Calculations on Hg₈Cs in I4/mmm with the RPA on formation and cohesion (on r²SCAN's orbitals) yield a RPA formation energy of -0.15 eV/atom.